{"formula": "amorphous HfO2 capacitor with TiN(001) electrodes and 5.2 excess O atoms per nm²", "case": "O atom (bonded to 4 Hf at 2.03 to 2.54 Å; 0.2 Å from the defect's centre; 4.2 Å into the amorphous HfO2 from the electrode's outer plane) at an O vacancy (4.2 Å into the amorphous HfO2 from the electrode's outer plane) in a stack", "xc": "PBEsol ΔSCF on r2SCAN geometries", "remark": "atoms' shifts narrowly missed their lab check; one small model of the interface; the stack has a lower, rebuilt form; includes a wider rearrangement of the stack; atoms move off their sites; the defect has rebonded away from its first site; the oxide's binding energies are probably too high", "core-level O 1s binding energy (from the Fermi level, calibrated to one measured line) [eV]": 530.55}
{"formula": "amorphous 1:1:4 indium-gallium-zinc oxide", "case": "Zn atom (with a share of the trapped electrons; neighbours O at 1.91, 2.01 and 2.04 Å; nearest metal Ga at 2.50 Å; 3.28 Å from the defect) at interstitial H (charge -1; as a hydroxyl; nearest metals Zn at 2.5 Å, Zn at 2.5 Å, Zn at 2.5 Å, Zn at 2.6 Å and Zn at 3.1 Å)", "xc": "r2SCAN", "remark": "a learned potential made the glass; metals trap two of the electrons, and in HSE06 such forms are almost never as stable as charge +1", "gain of s electrons in the atom's sphere (relative to the same atom without the defect)": 0.05}